* rhombohedral Mn2CrVTe6 (R3): DFT-HSE06 calculated band gap 0.00 eV
* Cd3CoCl8 (R-3m): DFT-HSE06 calculated band gap 4.41 eV
* monoclinic K4GeO4 (P2_1/c): DFT-HSE06 calculated band gap 4.53 eV
* orthorhombic Y3Al2Sn2 (Immm): DFT-r2SCAN calculated band gap 0.00 eV
* rhombohedral Y8Si3Te4S (R-3m): r²SCAN+rVV10 calculated band gap 0.00 eV
* triclinic C13H21BrN2O (P-1): DFT-HSE06 calculated band gap 4.64 eV
* OsSe2Cl12 (Fdd2): DFT-HSE06 calculated band gap 1.43 eV
* cubic CaPdSi (P2_13): DFT-HSE06 calculated band gap 0.00 eV
* orthorhombic La3ScSe6 (Pnnm): r²SCAN+rVV10 calculated band gap 0.55 eV
* monoclinic Cs2HgIBr3 (P2_1/m): DFT-HSE06 calculated band gap 3.35 eV
* Na2ZnRh2O6 (C2/m): DFT-HSE06 calculated band gap 1.43 eV
* monoclinic C7H7NO6Zn (C2/c): DFT-HSE06 calculated band gap 4.79 eV
* SrGe2F6 (C2/c): DFT-r2SCAN calculated band gap 4.63 eV
* tetragonal VPd14Ag (P4/mmm): DFT-r2SCAN calculated band gap 0.00 eV
* RuMo2Te4 (P1): r²SCAN+rVV10 calculated band gap 0.27 eV
* NbMnRuGe (F-43m): DFT-HSE06 calculated band gap 0.36 eV
* monoclinic C6H16Cl2N4O10 (P2_1/c): DFT-HSE06 calculated band gap 5.34 eV
* tetragonal NiAsO4 (I4_1md): DFT-HSE06 calculated band gap 1.36 eV
* Er2Be2GeO7 (P-421m): DFT-HSE06 (remark: 4f levels left out) calculated band gap 6.31 eV
* orthorhombic C5H8N2S (Cmcm): r²SCAN+rVV10 calculated band gap 3.37 eV
* monoclinic Bi2TeSeI2 (Pm): DFT-HSE06 calculated band gap 1.80 eV
* Cs2Ag2USe4 (C2/m): DFT-HSE06 calculated band gap 1.98 eV
* monoclinic C11H12N4O (C2/c): DFT-HSE06 calculated band gap 4.07 eV
* rhombohedral La8SiTe4S3 (R-3m): DFT-HSE06 calculated band gap 0.00 eV